First-principles data

We ran AM05 on Ag3C6K2Rb in C2/m, monoclinic and found that its mixing energy relative to KAgC2 and RbAgC2 in the P4/mmm structure is 2.436 meV atom⁻¹.